Co solute occupying a host-atom site in the Σ5 (310)/[001] symmetric tilt GB of fcc Cu, 0.20 nm² of boundary per Co atom, tensile test along the boundary normal at T = 0 K, in-plane lattice constants held fixed, 40-site bicrystal, shortest in-plane dimension 3.6 Å, boundary separation 12 Å by RPBE (remark: not checked against measurements; less sure, as a step didn't converge; a rearranged structure's, as it gave way in part first, so it may depend much on the loading steps; usually a few % past an instability) => theoretical tensile strength (peak normal stress) 13.4 GPa
perfect crystal of hcp Ru, uniaxial tension normal to (11-22) at 0 K, lateral lattice fixed, no shear, minimal cell (slip suppressed) by PBEsol (remark: not checked against measurements) => theoretical tensile strength (peak normal stress) 50.8 GPa